Computed values

Crystal & System & Method & Remark & Result \\
\hline
bare (110) face of tungsten & reaction Ru(tmm)(CO)3 → Ru(tmm)(CO)3* (between the inhibitors; Ru(tmm)(CO)3 = tricarbonyl(trimethylenemethane)ruthenium) at a full inhibitor layer of (dimethylamino)trimethylsilane (bound by SiMe3(NMe2) → SiC5H14N* + ½ H2; 2.0 per nm²), in-plane cell area 1.48 nm², pressure of the gas 10 Pa & transition-state theory on r2SCAN+rVV10 & not checked against measurements; from a constrained structure, not a true saddle; the top may be a constrained point on the way into the layer; with estimated vibrations & log10 of net reaction events per site per second at 150 °C, disregarding competing reactions -14.9; log10 of net reaction events per site per second at 250 °C, disregarding competing reactions -12.4; log10 of net reaction events per site per second at 350 °C, disregarding competing reactions -10.6 \\
bare (110) face of molybdenum & reaction SiMe3(NHSiMe3) → SiMe3* + NHSiMe3* (SiMe3(NHSiMe3) = hexamethyldisilazane), in-plane cell area 1.12 nm², pressure of the gas 10 Pa & transition-state theory on rev-vdW-DF2//r2SCAN+rVV10 & this method missed its lab check on sticking probabilities; crowded by its periodic images; from a constrained structure, not a true saddle; the product can fall back, so it assumes a further step that takes 1 s; with estimated vibrations & log10 of net reaction events per site per second at 150 °C, disregarding competing reactions 4.3; log10 of net reaction events per site per second at 250 °C, disregarding competing reactions 4.2; log10 of net reaction events per site per second at 350 °C, disregarding competing reactions 2.6; log10 of net reaction events per site per second at 450 °C, disregarding competing reactions 0.2 \\
bare (111) face of platinum & reaction Hf(NMe2)4 → Hf(NMe2)3* + NMe2* (Hf(NMe2)4 = tetrakis(dimethylamido)hafnium) at a full inhibitor layer of butanethiol (bound by BuSH → C4H9S* + ½ H2; 5.4 per nm²), in-plane cell area 1.67 nm², pressure of the gas 10 Pa & transition-state theory on rev-vdW-DF2//r2SCAN+rVV10 & not checked against measurements; a surface atom is drawn up, over an unknown barrier; from a constrained structure, not a true saddle; the final products' energy is unknown; with estimated vibrations & log10 of net reaction events per site per second at 150 °C, disregarding competing reactions -46.5; log10 of net reaction events per site per second at 250 °C, disregarding competing reactions -39.0; log10 of net reaction events per site per second at 350 °C, disregarding competing reactions -33.9 \\
a-HfO$_2$ with an OH site density of 6.7 sites/nm² & reaction O-H* + Hf(NMe2)4 → O-Hf(NMe2)3* + HNMe2 (Hf(NMe2)4 = tetrakis(dimethylamido)hafnium) at a full inhibitor layer of 3-hexyne (bound by hexyne + H* → C6H11*; 2.5 per nm²), in-plane cell area 1.19 nm², pressure of the gas 10 Pa & transition-state theory on optB88-vdW//r2SCAN+rVV10 & not checked against measurements; a surface atom is drawn up, over an unknown barrier; an unconfirmed saddle; one patch of a glass that a learned potential made; the top may be a constrained point on the way into the layer; with estimated vibrations & log10 of net reaction events per site per second at 150 °C, disregarding competing reactions -11.9; log10 of net reaction events per site per second at 250 °C, disregarding competing reactions -10.6; log10 of net reaction events per site per second at 350 °C, disregarding competing reactions -9.8 \\
Co(0001) with 1 ML of H in fcc hollow sites & reaction BuSH → SH* + C4H9* (BuSH = butanethiol), in-plane cell area 0.84 nm², pressure of the gas 10 Pa & transition-state theory on r2SCAN+rVV10 & this method missed its lab check on sticking probabilities; the product can fall back, so it assumes a further step that takes 1 s; with estimated vibrations & log10 of net reaction events per site per second at 150 °C, disregarding competing reactions -26.3; log10 of net reaction events per site per second at 250 °C, disregarding competing reactions -24.0; log10 of net reaction events per site per second at 350 °C, disregarding competing reactions -22.3; log10 of net reaction events per site per second at 450 °C, disregarding competing reactions -21.1 \\
a-Al$_2$O$_3$ with an OH site density of 7.2 sites/nm² & reaction Mo(CO)6 → Mo(CO)5* + CO at a full inhibitor layer of 1,2,4-triazole (bound by triazole + OH* → C2H2N3* + H2O; 2.7 per nm²), less one molecule per cell,, in-plane cell area 1.11 nm², pressure of the gas 10 Pa & transition-state theory on optB88-vdW//r2SCAN+rVV10 & not checked against measurements; one patch of a glass that a learned potential made; the slab has a lower form; with estimated vibrations & log10 of net reaction events per site per second at 150 °C, disregarding competing reactions -6.2; log10 of net reaction events per site per second at 250 °C, disregarding competing reactions -5.0; log10 of net reaction events per site per second at 350 °C, disregarding competing reactions -4.3 \\
a-SiO$_2$ with an OH site density of 4.1 sites/nm² & reaction O-H* + MoOF4 → O-MoOF3* + HF at a full inhibitor layer of (dimethylamino)trimethylsilane (bound by SiMe3(NMe2) + H* → SiC3H9* + C2H7N; 2.8 per nm²), less one molecule per cell,, in-plane cell area 1.45 nm², pressure of the gas 10 Pa & transition-state theory on HSE06-D3(BJ)//r2SCAN+rVV10 & not checked against measurements; one patch of a glass that a learned potential made; the slab has a lower form; with estimated vibrations & log10 of net reaction events per site per second at 250 °C, disregarding competing reactions -2.1; log10 of net reaction events per site per second at 400 °C, disregarding competing reactions -1.6; log10 of net reaction events per site per second at 550 °C, disregarding competing reactions -1.3 \\
amorphous Si$_3$N$_4$, surface groups: 4.3 NH$_2$/nm² + 4.3 NH/nm² & reaction [C3H4F3S]* + MoCl5 → Cl* + [C3H4F3S]MoCl4 at a full inhibitor layer of CF3C2H4SH (bound by CF3C2H4SH + NH2* → C3H4SF3* + NH3; 3.4 per nm²), less one molecule per cell,, in-plane cell area 1.16 nm², pressure of the gas 10 Pa & transition-state theory on r2SCAN+rVV10 & not checked against measurements; its edge-sharing tetrahedra may be unusually reactive; one patch of a glass that a learned potential made; the reference layer relaxed to a lower form; the slab has a lower form; with estimated vibrations & log10 of net reaction events per site per second at 250 °C, disregarding competing reactions -3.3; log10 of net reaction events per site per second at 400 °C, disregarding competing reactions -2.8; log10 of net reaction events per site per second at 550 °C, disregarding competing reactions -2.5 \\